Simulation summary

unsupported 6-cation-layer (001) slab cleaved from ferroelectric o-Hf<sub>0.5</sub>Zr<sub>0.5</sub>O<sub>2</sub> (Pca21), polar axis c, Hf and Zr in alternate planes, 1×2 cell, with 2 × (OH⁻ added on the positive face and H⁺ added on the negative face), doped with 2 Y for Hf and 1 O vacancy per 53 Å² cell, dopants in the outermost cation layer at the polarization's positive face; one-shot HSE06 on r2SCAN+rVV10 orbitals and geometries (remark: not checked against measurements; includes a lasting rearrangement of the host); solution energy (taking up bixbyite Y2O3 and giving off monoclinic HfO2) -0.267 eV per Y
unsupported 6-cation-layer (100) slab cleaved from ferroelectric o-ZrO<sub>2</sub> (Pca21), polar axis c, 1×2 cell, bare, doped with 2 Y for Zr and 1 O vacancy per 51 Å² cell, dopants in the middle layers; one-shot HSE06 on r2SCAN+rVV10 orbitals and geometries (remark: not checked against measurements; the doped film is only metastable); solution energy (taking up bixbyite Y2O3 and giving off monoclinic ZrO2) 0.611 eV per Y
t-HfO<sub>2</sub> (101) slab in vacuum (P42/nmc, 6 cation layers), indexed on a 3.6 × 3.6 × 5.2 Å cell, bare, doped with 1 Y for Hf and 1 interstitial H per 45 Å² cell, dopants in the outermost cation layer; r2SCAN on r2SCAN+rVV10 geometries (remark: not checked against measurements; the doped film is only metastable); solution energy (taking up bixbyite Y2O3 and H2O and giving off monoclinic HfO2) -1.947 eV per Y; change on doping in the vacuum-level step (face near the dopants minus far face) -1.47 eV
8-cation-layer α-Al<sub>2</sub>O<sub>3</sub>(01-12) slab (corundum, R-3c) in vacuum, indexed on a 4.8 × 4.8 × 13.0 Å cell, 2×2 cell, bare, doped with 1 Y for Al per 97 Å² cell, dopants in the middle layers; LDA on r2SCAN+rVV10 geometries (remark: not checked against measurements); solution energy (taking up bixbyite Y2O3 and giving off corundum) 2.169 eV per Y; magnitude of the change on doping in the vacuum-level step 0.19 eV